First-principles data

formula & space group & case & theory & conduction-band effective mass [m_e] \\
\hline
rhombohedral GaO$_3$Sc & R32 & at 16 GPa & PBEsol+D3(BJ) & 0.54 \\
tetragonal Al$_2$BiLaO$_6$ & I$\bar{4}$2m & -1.5% uniaxial strain along [001] & r2SCAN meta-GGA & 0.31 \\